Simulation summary

formula & space group & case & method & remark & result \\
\hline
cubic ZnCuScMg & F$\bar{4}$3m & - & SCAN & - & heat of formation -0.34 eV atom⁻¹ \\
trigonal In$_2$Au$_2$Sb & P$\bar{3}$m1 & -4.5% [11$\bar{2}$0] uniaxial strain, lateral dimensions fixed & HSE06 & - & computed band gap 0.00 eV \\
Ti3HfCu2 & P4/mmm & - & PET-OMat-S (machine-learned potential) & - & minimum optical phonon frequency ω$_{min}$ at the Γ point (imaginary modes negative) 81.59 cm⁻¹ \\
orthorhombic Nb$_2$TiWC$_4$ & Pmm2 & - & MS2 & - & mean density of states in a window of roughly ±0.2 eV centred on E$_F$ 0.532 states/eV per atom \\
monoclinic K$_2$Fr$_4$IBr$_5$ & Cm & - & PBEsol & - & bulk modulus B 12 GPa \\
monoclinic W$_5$MoNb$_4$Al$_2$ & Cm & - & LDA & - & computed band gap 0.00 eV \\
orthorhombic CuNb$_5$ & Cmmm & - & HSE06 & - & volume per atom 16.9 A^3/atom \\
tetragonal Ag$_4$CsRbP$_2$ & I$\bar{4}$m2 & - & r2SCAN & - & ρ 4.588 g cm⁻³; ⟨d$_{NN}$⟩ 2.729 Å; length of lattice vector a 5.849 Å; lattice constant c 15.06 Å; mean nearest-neighbour (NN) distance of silver for a coordination number of 2 2.384 Å \\
monoclinic Al$_2$GaInP$_4$ & Cm & -4.5% (001) biaxial strain & PBEsol & - & volume per atom 20.4 A^3/atom \\
tetragonal NiZrSi$_2$ & P4/nmm & - & r2SCAN & - & computed band gap 0.00 eV \\
pyrite-type MgO$_2$ & - & - & r2SCAN & without LO-TO splitting & maximum zone-center phonon frequency (no LO-TO splitting) 910 cm⁻¹ \\
trigonal Al$_3$InN$_2$As$_2$ & P3m1 & - & PET-OMAD-S (machine-learned potential) & - & Hill shear modulus 34.17 GPa; VRH-averaged elastic modulus E 91.62 GPa; elastic constant C$_{11}$ 127.5 GPa; elastic constant C$_{12}$ 79.59 GPa; elastic constant C$_{13}$ 66.21 GPa; elastic constant C$_{33}$ 191.5 GPa \\
MgHf2Au3 & P4/mmm & - & SevenNet-l3i5 (machine-learned potential) & - & minimum optical phonon frequency ω$_{min}$ at the Γ point (imaginary modes negative) 43.88 cm⁻¹ \\
trigonal GaWHfC & P$\bar{3}$m1 & - & PBEsol & - & bulk modulus B 185 GPa \\
TaRhNi4 & F-43m & -0.75% biaxial strain in the (001) plane & BLYP & - & mean density of states in a window of roughly ±0.2 eV centred on E$_F$ 1.210 states/eV per atom; elastic strain energy 1.514 meV per atom; direction-averaged in-plane stress σ$_{ip}$ (positive for tension) -2.518 GPa \\
Ir6Ge2Si & P-6 & - & HSE06 & - & heat of formation -0.19 eV atom⁻¹ \\